Computed values

r²SCAN run on Lu6In2O (Fm-3m), +2% biaxial strain in the (001) plane finished: density of states within about 0.2 eV of the Fermi level = 0.908 states/eV per atom, energy relative to the unstrained cell = 5.779 meV/atom, mean in-plane stress, positive in tension = 2.926 GPa
revTPSS run on Nd2FeCoO6 (P4/mmm) (remark: doubtful: the cells may be in different spin or electronic states, so their differences needn't come from the stated change) finished: density of states within about 0.2 eV of the Fermi level = 1.254 states/eV per atom, spin polarisation near the Fermi level = 65.38 %, largest spin moment on one atom = 2.942 μB
r2SCAN+SOC run on TiV2Mn (Fm-3m) (remark: doubtful: a missing or small moment may come from starting with too little spin, or none) finished: density of states within about 0.2 eV of the Fermi level = 1.395 states/eV per atom
HSE06 run on Zr2RuGe2 (P4/mbm), +1% uniaxial strain along [110] finished: density of states within about 0.2 eV of the Fermi level = 0.239 states/eV per atom, energy relative to the unstrained cell = 1.496 meV/atom, uniaxial stress, positive in tension = 2.768 GPa
r²SCAN run on V2TiSi2C5 (P3m1) finished: density of states within about 0.2 eV of the Fermi level = 0.406 states/eV per atom
optB86b-vdW run on ZrRu3N4 (Cmmm), at 3 GPa finished: density of states within about 0.2 eV of the Fermi level = 0.953 states/eV per atom
HSE06 run on Pd5ZnAl2 (Cmmm) finished: density of states within about 0.2 eV of the Fermi level = 0.152 states/eV per atom
r²SCAN run on FeSi-type PtAl, +1.5% uniaxial strain along [110] finished: density of states within about 0.2 eV of the Fermi level = 0.194 states/eV per atom, energy relative to the unstrained cell = 2.177 meV/atom, uniaxial stress, positive in tension = 3.133 GPa